First-principles data

Calculations on MnVSe5 [P21/m, no. 11] with rVV10 yield a net spin moment of 0.56 μB per atom.